Compound  Space group  Case  Functional  Result
Ti$_3$VAl$_2$N$_2$  P3m1, No. 156  -  TASK  electronic DOS in a window of about ±0.4 eV centered on the Fermi energy 0.458 states/eV per atom
ZrPtNi$_3$Pd  Cc, No. 9  -  HSE06  electronic DOS in a window of about ±0.4 eV centered on the Fermi energy 0.538 states/eV per atom
Co2PdSe4  P1  Cm order  SOGGA  electronic DOS in a window of about ±0.4 eV centered on the Fermi energy 0.750 states/eV per atom
WCr$_2$PtC  P4/mmm, No. 123  -  HSE06  electronic DOS in a window of about ±0.4 eV centered on the Fermi energy 0.389 states/eV per atom; maximum local spin moment 2.356 Bohr magnetons